{"compound": "fragmentation of gaseous Sn(SH)₄ into Sn(SH)₃ and SH⁻ upon electron capture", "method": "PBE0-D3(BJ)//ωB97X-D3(BJ)", "remark": "not checked against measurements", "thermochemical threshold at 0 K [eV]": 0.63}
{"compound": "β-Si3N4(0001) with 6.0 Si-H and 6.0 NH per nm²", "system": "Mo(CO)6 adsorbed, 1.50 nm² cell", "method": "r²SCAN+rVV10", "supercell dipole moment change due to adsorption, positive when the positive end points to the vacuum [e Å]": 0.03, "vibrational zero-point term in the adsorption energy [eV]": 0.01, "harmonic adsorption entropy at 250 °C and 1 bar [J/(mol K)]": -166}
{"compound": "gaseous MoO(acac)⁻", "system": "singlet, anion of: (acetylacetonato)oxomolybdenum", "method": "ωB97X-D3(BJ)", "Mo partial atomic charge (Hirshfeld) [e]": 0.35, "Hirshfeld charge of the lone O atom attached to the central Mo atom [e]": -0.50, "q_Hirshfeld(acac) [e]": -0.85}
{"compound": "w-aluminum nitride", "system": "point defect Cl(N), charge +1, spin 1/2, about Cs symmetry, nucleus: Al with 4 N at 1.90 to 1.93 Å and 1 Al at 2.59 Å, 2.59 Å from the atom with the most spin, mean of 2 alike", "method": "DD-PBE0 on HSE06 geometries", "e²qQ/h of ²⁷Al [MHz]": 2.68, "spin density integrated over the atom's Voronoi cell [electrons]": 0.109}
{"compound": "amorphous indium gallium zinc oxide with an atomic ratio of In:Ga:Zn = 5:1:3", "system": "In atom (bonded to 5 O; 2.09 Å from the defect) at an O vacancy (charge +2; the missing O was bonded to 4 In; nearest metals In at 2.1 Å, In at 2.4 Å, In at 2.5 Å, In at 2.6 Å and Zn at 3.7 Å)", "method": "HSE06 on r²SCAN geometries", "remark": "such values missed their lab check, which had only other elements; a learned potential made the glass", "¹¹⁵In nuclear quadrupole coupling constant (C_Q) [MHz]": 204}
{"compound": "neutral O atom interacting with a neutral Ca atom in vacuum", "system": "zero of energy at infinitely separated atoms, lowest electronic state obtained", "method": "scalar-relativistic r²SCAN", "remark": "not checked against measurements", "pair potential V(r) at r = 0.35 Å [eV]": 1029.7, "pair potential V(r) at r = 0.4 Å [eV]": 750.8, "pair potential V(r) at r = 0.45 Å [eV]": 564.1, "pair potential V(r) at r = 0.5 Å [eV]": 426.1, "pair potential V(r) at r = 0.6 Å [eV]": 236.6, "pair potential V(r) at r = 0.7 Å [eV]": 130.0}
{"compound": "TiAl3-type TaGa₃", "system": "structure optimized with r2SCAN", "method": "HSE06 + Boltzmann transport with a constant relaxation time", "remark": "the same calculation in r2SCAN missed its lab check on Hall coefficients for a constant mean free path; the mean Hall coefficient's sign depends on the scattering that is assumed", "ordinary RH at 295 K (H ∥ a, low-field limit, negative if electron-like) [×10⁻¹⁰ m³/C]": -26.7, "low-field ordinary RH (295 K, H ∥ c) [×10⁻¹⁰ m³/C]": 51.9, "295 K ordinary Hall coeff. (low field, avg. over directions, − for electrons, + for holes) [×10⁻¹⁰ m³/C]": -0.486}
{"compound": "IGZO (InGaZnO₄)", "space_group": "P2/m, #10", "system": "V(Ga)–Hᵢ, ordered cation arrangement, most stable geometry at each charge q", "method": "r2SCAN meta-GGA", "remark": "not checked against measurements", "algebraically smallest eigenvalue of Pij, the elastic dipole tensor, in the -2 charge state with EF at the valence-band edge (positive if the crystal expands) [eV]": -5.3, "P2 (principal elastic dipole components ordered P1 ≤ P2 ≤ P3, positive = expansive), q = -2, EF = E_VBM [eV]": 2.6, "largest principal elastic dipole component, q = -2, Fermi level referenced to and set at the VBM (positive sign for lattice dilation) [eV]": 6.7}
{"compound": "bare monoclinic HfO2(-111)", "system": "ordered monolayer of the carboxylic acid C3H6O2 (R-COOH → RCOO* + H*, R = ethyl, H* on a surface anion), 2.29 molecules per nm², 1 per cell", "method": "rev-vdW-DF2", "remark": "this kind of calculation missed its lab check; such changes were mostly too negative", "coating-induced work function change Δφ from the vacuum level shift under flat-band conditions [eV]": -1.42}
{"compound": "a single Ag adatom on Mo(110)", "method": "transition-state theory on r²SCAN+rVV10", "remark": "this method missed its lab check on barriers", "adatom hop rate per path along the easy diffusion direction at 25 °C [s⁻¹]": 4.8e+08, "adatom hop rate per path along the easy diffusion direction at 100 °C [s⁻¹]": 2e+09, "adatom hop rate per path along the easy diffusion direction at 250 °C [s⁻¹]": 1.1e+10, "adatom hop rate per path along the easy diffusion direction at 400 °C [s⁻¹]": 2.6e+10}
{"compound": "AuBe", "space_group": "P213", "system": "r2SCAN structure", "method": "r²SCAN + Boltzmann transport with a constant mean free path", "remark": "this method missed its lab check; the mean Hall coefficient's sign depends on the scattering that is assumed", "weak-field ordinary Hall coefficient at 295 K [×10⁻¹⁰ m³/C]": 4.62}
{"compound": "monoclinic (P21/c) Hf0.5Zr0.5O2 with Zn on 6.25% of the cation sites and compensating vacancies on 3.12% of the O sites", "system": "stress-free, one quasi-random Hf15Zr15Zn2O62 cell", "method": "r2SCAN meta-GGA", "remark": "not checked against measurements", "calculated bandgap energy (counting any defect levels) [eV]": 3.96}
{"compound": "B2 AuZn", "space_group": "Pm-3m", "method": "r2SCAN meta-GGA", "remark": "the lattice has imaginary phonons at 295 K in one or more functionals", "lattice parameter a [Å]": 3.149, "lab value": "a = 3.15 Å (β' cP2)"}
{"compound": "Ru(C2H5)Cp(CO)2 adsorbed on Ru(0001)", "method": "rev-vdW-DF2", "remark": "this method missed its lab check", "adsorption energy ΔE_ads (exothermic negative) [eV]": -2.81, "ΔE_form (ref. Ru(s), CH₄(g), H₂O(g), H₂(g)) [eV]": 8.39}
{"compound": "wurtzite GaN with Mg on 25% of the cation sites and Nb on 12.5% of the cation sites", "system": "stress-free, one quasi-random Ga30Mg12Nb6N48 cell, uniform polarization reversal through the layered hexagonal structure", "method": "r²SCAN+rVV10", "anion switching displacement relative to the cations (mean) [Å]": 1.241, "path-averaged Z* per anion [e]": -3.02}
{"compound": "amorphous Al₂O₃ film surface with an areal OH density of 7.2/nm²", "system": "reaction O-H* + Ru(EtCp)2 → O-Ru(EtCp)* + EtCpH (Ru(EtCp)2 = bis(ethylcyclopentadienyl)ruthenium) at a full inhibitor layer of aniline (bound by aniline + OH* → C6H6N* + H2O; 4.5 per nm²), less one molecule per cell,, surface cell area 1.11 nm², p = 10 Pa", "method": "transition-state theory on r²SCAN+rVV10", "remark": "not checked against measurements; a surface atom is drawn up, over an unknown barrier; crowded by its periodic images; from a constrained structure, not a true saddle; one patch of a glass that a learned potential made; the slab has a lower form; with estimated vibrations", "log10 A (s⁻¹), reaction from the adsorbed state, 250 °C": 11.9, "log k (base 10, k in s⁻¹) for the surface reaction from the adsorbed state at 250 °C": -33.6}
{"compound": "SiO₂ on Si₀.₇₅Ge₀.₂₅(110) biaxially strained to the Si lattice constant", "system": "O atom (bonded to 2 Si at 1.64 Å with an angle of 149°; 2.5 Å from the defect's centre; 2.9 Å into the amorphous SiO2 from the interface) at an O vacancy (charge 0; 0.9 Å into the amorphous SiO2 from the interface) in a stack", "method": "PBEsol ΔSCF on HSE06 geometries", "remark": "atoms' shifts narrowly missed their lab check; one small model of the interface", "O 1s chemical shift from the average binding energy in the bulk-like region of the amorphous SiO₂ in the absence of the defect [eV]": -0.45, "O 1s core-level shift in the initial-state approximation, relative to the average for atoms inside the amorphous SiO₂ in the absence of the defect [eV]": 0.14, "core-hole screening part of the oxygen 1s XPS peak shift from the mean position inside the defect-free amorphous SiO₂ layer [eV]": -0.59}
{"compound": "gas-phase proton-transfer reaction SiH₂Cl₂ + H₂O₂ → SiH₂ClOOH + HCl", "method": "transition-state theory with Eckart tunneling on r²SCAN-D4//ωB97X-D3(BJ)", "remark": "the same calculation in ωB97M-V missed its lab check on rates; part of the path wasn't followed, so the barrier may be higher", "log₁₀[k∞(100 °C)/(cm³ molec⁻¹ s⁻¹)]": -21.8, "log₁₀[k∞(200 °C)/(cm³ molec⁻¹ s⁻¹)]": -20.1, "log₁₀[k∞(300 °C)/(cm³ molec⁻¹ s⁻¹)]": -19.0, "log₁₀[k∞(400 °C)/(cm³ molec⁻¹ s⁻¹)]": -18.2}
{"compound": "amorphous indium gallium zinc oxide with an atomic ratio of In:Ga:Zn = 3:2:1", "system": "metal atom (of those within 4 Å) whose 1s level changes most at interstitial H (charge +1)", "method": "LAK ΔSCF on r²SCAN geometries", "remark": "not checked against measurements; a learned potential made the glass; some sites include a lasting rearrangement of the glass", "In 3d binding energy shift scatter (1σ, 4 sites where the selected atom is In) [eV]": 0.27}
{"compound": "gaseous SeHF", "system": "name: fluorohydridoselenium", "method": "ωB97M-V//ωB97X-D3(BJ)", "Se 4p contribution to the hole orbital after ionisation without geometry relaxation [%]": 89, "F 2p contribution to the hole orbital after ionisation without geometry relaxation [%]": 10, "root-mean-square orbital radius r_rms of the electron removed by vertical ionization [Å]": 1.4}
{"compound": "CH₃N on Si-terminated NbSi₂(10-12)", "method": "RPBE//rev-vdW-DF2", "remark": "the same calculation in rev-vdW-DF2 missed its lab check", "formation energy taking CH₄(g), NH₃(g) and H₂(g) as reference states [eV]": 0.69}
{"compound": "Σ67 STGB in fcc Cu (GB plane (972), rotation axis [-111])", "method": "RPBE", "remark": "not checked against measurements", "work of separation of the interface [J m-2]": 2.00}
{"compound": "the gas-phase reaction Co(CO)2(NO)(SMe2) → Co(CO)2(NO) + Me2S", "method": "PBE0-D3(BJ)", "d(Co-S) to the leaving ligand in the reactant [Å]": 2.281, "total Wiberg-Mayer bond index to the leaving ligand": 0.27, "relaxed bond force constant k_relaxed for the bond that dissociates [N/m]": 95, "total Bader charge of the departing ligand in the reactant complex [e]": 0.14, "electronic dissociation energy to unrelaxed fragments [kJ/mol]": 128}
{"compound": "CH₃CH(ads) → CH₂CH(ads) + H(ads) on ε-TaN(10-11) (N termination)", "method": "harmonic transition-state theory on rev-vdW-DF2", "remark": "this method missed its lab check on barriers; the barrier may be too low, as DFT didn't follow the whole path", "log10 of the forward rate constant in s⁻¹ at 200 °C": 7.4, "log10 of the forward rate constant in s⁻¹ at 300 °C": 8.3, "log10 of the forward rate constant in s⁻¹ at 400 °C": 9.0, "log10 of the backward rate constant in site⁻¹ s⁻¹ at 300 °C and unit coverages": 1.7}